DFT results

crystal & system & functional & remark & Voronoi polyhedral volume of the O solute atom [Å3] \\
\hline
O segregated to the coincidence interface between Mo(110) and N-terminated wurtzite AlN(000-1) & site of lowest segregation energy, one solute atom per 0.84 nm², near-coincidence match of 6:5 surface cells, in-plane rotation 19.5°, misfit accommodated by straining AlN 1.4% and -0.6% & r2SCAN & an idealized interface, with no sites tried inside the AlN; a lower, rearranged form isn't counted & 13.0 \\